DFT results

When N on O's site with added H (charge +2; 1.6 Å into the amorphous In3GaZn2O8 from the interface; nearest its centre are H at 0.5 Å, N at 0.5 Å and O at 1.7 Å) in a stack of a-HfO₂ on a-In₃GaZn₂O₈ is calculated with PBEsol on HSE06 geometries (remark: atoms' shifts narrowly missed their lab check; one small model of the interface; includes a wider rearrangement of the stack; a lower structure may be missing), the defect-induced initial-state O 1s CLS of a single atom at 1.7 Å from the centre of the defect is 1.75 eV, the defect-induced initial-state Zn 2p CLS of a single atom at 2.2 Å from the centre of the defect is 0.18 eV, the defect-induced initial-state In 3d CLS of a single atom at 2.3 Å from the centre of the defect is 0.29 eV, the defect-induced initial-state O 1s CLS of a single atom at 2.6 Å from the centre of the defect is 0.03 eV, the defect-induced initial-state In 3d CLS of a single atom at 2.6 Å from the centre of the defect is 0.47 eV and the defect-induced initial-state O 1s CLS of a single atom at 2.9 Å from the centre of the defect is 0.35 eV.

When the thermal ALD process for CoSi₂ with CoCl₂ as the first precursor and SiH₂Cl₂ as the second reactant on Si-terminated CoSi₂(111) (doses: 10 Pa for 2 s then 100 Pa for 10 s, with 5 s purges) is calculated with a mean-field microkinetic model on r²SCAN+rVV10//rev-vdW-DF2 (worse than guessing on published processes) (remark: this model missed its lab check; growth from the precursor alone may be false; some by-products' volatility is assumed; saturation is unsure, as dense layers rebuild the surface; self-limited growth, off the film's composition; the amount may depend on the film's assumed reach), the net Co growth per cycle at 300 °C is 4.3 atoms/nm², the net Si growth per cycle at 300 °C is 1.7 atoms/nm², the net Co growth per cycle at 400 °C is 7.0 atoms/nm² and the net Si growth per cycle at 400 °C is 7.0 atoms/nm².

When W substituting for Al (W_Al) in ScAl₇N₈ in Cm (ordered alloy, Wyckoff position 2a, coordinated by 4 N at an average distance of 1.91 Å) is calculated with r²SCAN with HSE06 band edges, the ZPL position for electron capture by a center of charge +2 is 2.77 eV, the reorganization energy for electron capture by the q = +2 defect is 0.62 eV, the average vibrational quantum for electron capture by a centre of charge +2 is 90 meV, the lower bound on the electron–phonon coupling strength (Huang–Rhys S) for electron capture at defect charge +2 is 6.8, the classical barrier for electron capture by multiphonon emission at a center of charge +2 is 1.86 eV and the emission linewidth at room temperature for electron capture by the +2 charge state is 0.57 eV.

We ran transition-state theory on r²SCAN+rVV10 on the reaction O-H* + Ru(EtCp)2 → O-Ru(EtCp)* + EtCpH (Ru(EtCp)2 = bis(ethylcyclopentadienyl)ruthenium) at a full inhibitor layer of (dimethylamino)trimethylsilane (bound by SiMe3(NMe2) + H* → SiC3H9* + C2H7N; 2.7 per nm²), less one molecule per cell, on a-Al₂O₃ with a surface OH coverage of 7.2 per nm² (1.11 nm² slab cell, gas phase at 10 Pa) (remark: not checked against measurements; an unconfirmed saddle; one patch of a glass that a learned potential made; the slab has a lower form; with estimated vibrations) and found that its Arrhenius E_a of the reaction from the adsorbed state at 250 °C is 2.78 eV, its log10 of the forward prefactor in s⁻¹ at 250 °C, with the adsorbed state as the initial state is 11.9, its base-10 logarithm of the unimolecular rate constant from the adsorbed state in s⁻¹ at 250 °C is -14.9, its log10 of the reverse rate constant in s⁻¹ at 250 °C is 1.4 and its log10 of the reaction probability at 250 °C is -25.3.

When P on Si's site next to S on O's site in α-quartz SiO2 in P3221 (charge -1, atom: P with 3 O at 1.65 to 1.68 Å, part of the defect) is calculated with HSE06 ΔSCF on r²SCAN geometries (remark: such values missed their lab check, which had only other elements), the P 2p core-level binding energy shift relative to substitutional P on the Si site in charge state +1 is -5.34 eV.

We ran r2SCAN meta-GGA on Al segregated at the Σ9 (114)[1-10] symmetric tilt grain boundary in bcc Mo (most favorable segregation site, 1 solute per 0.84 nm²) and found that its d_min(Al-Mo) at the Al solute is 2.58 angstrom, its q_Bader of the Al solute is 1.10 e and its Voronoi atomic volume of segregated Al is 14.8 Å3.

When the gas-phase reaction Rh(hfac)3 → Rh(hfac)2 + hfac (hfac: hexafluoroacetylacetonato) is calculated with PBE0-D3(BJ) (remark: not checked against measurements), the bond dissociation energy at 298 K (as an enthalpy) is 295.8 kJ mol⁻¹ and the ΔrS(298 K, 1 bar) is 248 J/(mol K).

We ran PBEsol ΔSCF on r²SCAN geometries on a pair made of H in an interstitial position and H in an interstitial position (Hᵢ–Hᵢ) in wurtzite ZnO (charge 0, atom: Zn with 4 O at 1.94 to 2.02 Å, 2.0 Å from the defect) (remark: such values missed their lab check, which had only other elements) and found that its Zn 2p XPS chemical shift relative to the defect-free host is 0.14 eV.

When the reaction O-H* + HfCl4 → O-HfCl3* + HCl at a full inhibitor layer of bis(dimethylamino)dimethylsilane (bound by SiMe2(NMe2)2 + H* → SiC4H12N* + C2H7N; 2.0 per nm²), less one molecule per cell, on a-TiO₂ with a surface OH coverage of 4.1 per nm² (1.46 nm² slab cell, gas phase at 10 Pa) is calculated with transition-state theory on r²SCAN+rVV10 (remark: not checked against measurements; from a constrained structure, not a true saddle; one patch of a glass that a learned potential made; with estimated vibrations), the lg(r_net / s⁻¹) per site, competing pathways excluded, T = 150 °C is 4.2, the lg(r_net / s⁻¹) per site, competing pathways excluded, T = 250 °C is 4.1 and the lg(r_net / s⁻¹) per site, competing pathways excluded, T = 350 °C is 4.1.

We ran HISS on a threefold-coordinated In atom (two P neighbors, one O neighbor, one dangling bond) near the Al₂O₃/In-terminated InP(001) interface (0.4 Å into the InP from interface 2, the lower cation-terminated (001) face of InP against Al2O3, total charge 0, reaction: In• + H2O → In-OH + H) (remark: one path at one site in one model; the released atom ends up bonded, not free; the products have a lower arrangement; not checked against measurements) and found that its E_FS relative to neutral DB + H₂O(g) is 0.57 eV.

We ran r²SCAN+rVV10 on the 180° domain wall on (010) in polar orthorhombic (Pca21) HfO2 (with the tetragonal pattern reversed and the polar layers in register, which is locally Pbca, strained across the polar axis by 0% along a and +1.5% along b) (remark: not checked against measurements) and found that its calculated band gap E_g (of a single domain, on the supercell's k-mesh) is 4.96 eV, its calculated band gap E_g (with the walls, on the supercell's k-mesh) is 4.86 eV, its ΔE_v (relative to single domain) is 0.00 eV and its conduction band edge relative to a single domain's is -0.11 eV.

When an O atom (neighbours Ga at 1.82 Å (which has 4 O), Ga at 1.86 Å (4 O), In at 2.23 Å (6 O); 2.54 Å from the defect) at an O vacancy holding one H (charge +1; as H on metal; the missing O was bonded to 1 In, 1 Ga and 2 Zn; nearest metals Ga at 2.0 Å, Zn at 2.2 Å, Zn at 2.4 Å, In at 3.0 Å and Ga at 3.1 Å) in amorphous InGaZnO₄ is calculated with r2SCAN meta-GGA (remark: such values missed their lab check; a learned potential made the glass), the oxygen-17 quadrupolar coupling C_Q is 5.22 MHz and the quadrupolar asymmetry is 0.55.

We ran harmonic transition-state theory on r²SCAN+rVV10//rev-vdW-DF2 on the reaction BH3* → BH2* + H* on Ru(0001) (remark: the same calculation in rev-vdW-DF2 missed its lab check on barriers) and found that its log10 k_f(200 °C) in s⁻¹ is 11.2, its log10 k_f(300 °C) in s⁻¹ is 11.7, its log10 k_f(400 °C) in s⁻¹ is 12.0, its log10 k_b (s⁻¹ per site, unit coverages) at 300 °C is 11.4 and its base-10 logarithm of the reactive sticking coefficient at 300 °C is 0.0.

When AgTe₃ in Im-3m (after r2SCAN structural relaxation) is calculated with r²SCAN + SOC (remark: without dispersion, so weakly bound layers or chains may lie too far apart; the lattice has imaginary phonons at 295 K in one or more functionals), the resistivity–mean free path product, constant-λ approximation is 14.9 ×10⁻¹⁶ Ω m².

When Hf2GaSb3 in P-4m2 (r2SCAN structure) is calculated with DFT (PBEsol), the ballistic conductance per unit area across the (001) plane is 0.183 ×10¹⁵ S/m², the ballistic conductance per unit area across the (100) plane is 0.466 ×10¹⁵ S/m², the ballistic conductance per unit area across the (110) plane is 0.410 ×10¹⁵ S/m², the ballistic conductance per unit area across the (101) plane is 0.430 ×10¹⁵ S/m² and the ballistic conductance per unit area across the (111) plane is 0.398 ×10¹⁵ S/m².

When H interstitial in 3:1:2 (In:Ga:Zn) amorphous In-Ga-Zn oxide (independent structural model 3 with 168 atoms) is calculated with HSE06 (relaxed in HSE06) (remark: a learned potential made the glass; the activation energy is too high, to judge by measurements; corrected for the glass's own relaxation), the long-range migration enthalpy E_m from the ground-state site, q = +1 is 1.39 eV.

When the reaction Hf(THF)* + 4 F* → Hf vacancy + HfF4(THF)(g) at a top Hf atom (originally bonded to 6 F) on HfF₄ (100) (surface area of 1.52 nm² per cell) is calculated with HSE06-D3(BJ)//r²SCAN+rVV10 (remark: not checked against measurements), the desorption energy (E_des) of the etch product is 3.85 eV.

We ran HSE06 on r²SCAN geometries on an In atom (neighbours O at 2.09, 2.12, 2.15, 2.23 and 2.34 Å; H at 1.86 Å; nearest metal In at 3.19 Å; 1.86 Å from the defect) at interstitial H (charge -1; as H on metal; nearest metals In at 1.9 Å, In at 2.2 Å, In at 2.5 Å, In at 3.4 Å and In at 3.6 Å) in a-InGaZnO (In:Ga:Zn = 10:1:1) (remark: such values missed their lab check, which had only other elements; a learned potential made the glass; usually not the lowest form at this charge; includes a lasting rearrangement of the glass) and found that its ¹¹⁵In NQCC (C_Q) is -202 MHz and its quadrupolar asymmetry is 0.77.

We ran a collision-limit estimate on ωB97M(2)//PBE0-D3(BJ) on the gas-phase reaction MgCl(SH) → MgCl + SH (remark: not checked against measurements) and found that its maximum possible log10 k∞ at 200 °C, k∞ in s⁻¹ is -20.2, its maximum possible log10 k∞ at 300 °C, k∞ in s⁻¹ is -13.8 and its maximum possible log10 k∞ at 400 °C, k∞ in s⁻¹ is -9.3.

When Ni diffusion by exchange with a vacancy in ZrB₂ in P6/mmm (substitutional on the Zr site, paired with a Zr vacancy, chemical potentials limited by the elemental phases or spontaneous vacancy formation, competing compounds neglected) is calculated with r2SCAN meta-GGA (remark: this method missed its lab check; may not be converged with the cell's size; an upper bound; a lower path may be missing; diffusion in real samples may be far faster), the activation energy for diffusion including vacancy formation in the zirconium-rich limit is 9.45 eV and the activation energy for diffusion including vacancy formation in the boron-rich limit is 6.25 eV.

We ran DFT-LDA on TiO₂ in the rutile structure with Ti partially replaced by Y and V (1 and 1, respectively, in 8 formula units) (single-domain Cm phase, lowest-energy configuration sampled, clamped at its stress-free lattice, 0 K, parent rutile axes ordered a ≤ b) (remark: the same calculation in r2SCAN+rVV10 missed its lab check; functionals give different forms of the rutile cell; the cell is polar, so this may be a frozen ferroelectric's response; undoped rutile TiO2 comes out much too soft) and found that its isotropic average of the static dielectric tensor is 71.3, its total (electronic + ionic) dielectric constant along a is 61.6, its static ε_r along b is 61.6 and its static ε_r along c is 90.5.

We ran r²SCAN-D4//ωB97X-D3(BJ) on the gas-phase dissociative electron attachment e⁻ + Co(EtCp)H → CoH⁻ + EtCp (remark: not checked against measurements; a ground state's spin is unsure) and found that its thermodynamic threshold energy at 0 K is 2.44 eV.

We ran ωB97M-V/SMD//B3LYP-D4 on joint attack of aqueous H₃PO₄ and H₃O⁺ on cluster-modeled low-k organosilicate (Si(CH₃)₃-OSiH₃) with Si-O bond rupture (3 additional explicit water molecules, 1 M preassociated etchant, direct pathway without adduct formation) (remark: this method missed its lab check) and found that its electronic energy of the reactant complex relative to the isolated reactants is -30.5 kJ mol⁻¹, its electronic energy of the transition state relative to the separated reactants (Si-O forms, Si-O breaks and 2 H transfers) is 27.2 kJ/mol and its electronic energy of the product complex relative to the isolated reactants is -40.5 kJ mol⁻¹.

When a Si atom (in C5H16NSi2; bonded to N and 3 C) of reacted SiMe3(NHSiMe3) (split into C5H16NSi2 (on W) and CH3 (on W)) on bare W(110) (coverage 0.88 per nm²) is calculated with RPBE ΔSCF on r²SCAN+rVV10 geometries (remark: its lab check passed, but had no case like this; other products may be lower), the binding energy E_b of the silicon 2p3/2 level with respect to the Fermi energy after calibration to one experimental line is 101.02 eV.

When randomly placed H atoms on N sites in ZrN in Fm-3m (12.0 per 100 lattice sites, or 24% of the N sites) is calculated with DFT (PBEsol), the typical nearest-neighbor distance d(H–H) is 3.21 angstrom, the typical shortest H–N distance for each H atom is 3.19 angstrom, the typical shortest H–Zr distance for each H atom is 2.25 angstrom, the typical nearest-neighbor distance d(N–N) is 3.19 angstrom, the typical shortest N–Zr distance for each N atom is 2.23 angstrom and the typical nearest-neighbor distance d(Zr–Zr) is 3.14 angstrom.

We ran transition-state theory on r²SCAN+rVV10 on the reaction [CH3O]* + Ru(PhEt)(Et-chd) → [CH3O]Ru(PhEt)* + Et-chd (Ru(PhEt)(Et-chd) = (1-ethyl-1,4-cyclohexadiene)(ethylbenzene)ruthenium) at a full inhibitor layer of trimethoxy(propyl)silane (bound by Si(nPr)(OMe)3 → SiC5H13O2* + CH3O*; 1.7 per nm²), less one molecule per cell, on TiN(100) (clean surface) (1.78 nm² slab cell, gas phase at 10 Pa) (remark: not checked against measurements; a spectator ligand has slipped on or left its metal; from a constrained structure, not a true saddle; with estimated vibrations) and found that its log10 of the forward prefactor in s⁻¹ at 250 °C, with the adsorbed state as the initial state is 15.7 and its base-10 logarithm of the unimolecular rate constant from the adsorbed state in s⁻¹ at 250 °C is -13.5.

We ran r²SCAN on HSE06 geometries on Fe substituting for Ga (Fe_Ga) in β-Ga₂O₃ in C2/m (charge 0, spin 5/2, on the Ga site with 6 O at a mean 2.00 Å, about Cs symmetry, nucleus: Fe with 6 O at 1.96 to 2.12 Å, part of the defect and with the most spin) (remark: transition-metal guests' couplings missed their lab check; the orbital term is left out, and may be large) and found that its ⁵⁷Fe isotropic HFC constant is -16.6 MHz and its anisotropic ⁵⁷Fe hyperfine coupling constant b (A∥ = a + 2b) is 0.12 MHz.

When the aqueous cleavage of the Ge-Si bond of Ge(SiH3)(OH)2-SiH3 (a cluster model of SiGe) by water (helped by HF) (3 further explicit waters, etchant at 1 mol/L, direct path with no adduct) is calculated with ωB97M-V/C-PCM//B3LYP-D4 (remark: this method missed its lab check; the change with temperature is unreliable; ωB97M-V's barriers for Ge and SiGe are far above those from measured etch rates), the decadic logarithm of the Eyring–Polanyi rate per bond in s⁻¹ at 80 °C with etchant at 1 mol dm⁻³ is -13.3.

We ran DFT (PBEsol) on the Ti-for-Hf substitution in a metal-insulator-metal structure of monoclinic HfO₂(010) with Mo(110) contacts and 5.6 nm⁻² of excess O (in m-HfO₂, 3.2 Å from the outermost atomic plane of the electrode at interface 1, coordinated by 7 O, 9.4×10¹³ cm⁻²) (remark: one site in one model; not checked against measurements) and found that its formation energy at the electrode's Fermi level (against hcp Ti and hcp Hf) is 1.28 eV.

When a threefold-coordinated As with a dangling bond, bonded to one As, one Ga and one In, near the interface of Al₂O₃ on the As-terminated In₀.₅Ga₀.₅As(001) surface (1.3 Å into the In0.5Ga0.5As from interface 1, the upper As-terminated (001) face of In0.5Ga0.5As against Al2O3, total charge 0, reaction: As• + H2O → As-OH + H) is calculated with r²SCAN+rVV10 (remark: one path at one site in one model; the released atom ends up bonded, not free; an end point may not be fully relaxed; more than one step, with one saddle converged; the path dips below its start; not checked against measurements), the activation energy of the forward reaction is 1.75 eV.

When Al-doped polar orthorhombic ZrO₂ (Pca2₁) with Al on 6.25% of cation sites and charge-compensating vacancies on 1.56% of O sites ((001) film, ε_xx = ε_yy = -2%, single SQS cell (Zr₃₀Al₂O₆₃)) is calculated with r²SCAN+rVV10 (remark: not checked against measurements), the average clamped static dielectric constant is 26.5, the static relative permittivity ε_r along the film normal at constant strain is 34.0, the orientationally averaged ε_∞ is 4.96, the static dielectric tensor component ε_11 at fixed strain, with 1 along the long axis a is 20.4, the clamped static relative permittivity along b is 25.0 and the clamped static relative permittivity along the polar axis c is 34.0.

We ran DD-RSH-CAM on Rh substituting for Sn (Rh_Sn) in α-SnO (remark: an unsure finite-size correction; unreliable, as a larger cell changes the relaxation energy greatly; this method missed its lab check on levels) and found that its reorganization energy for electron capture by the q = 0 defect is 0.62 eV and its average vibrational quantum for electron capture by a centre of charge 0 is 57 meV.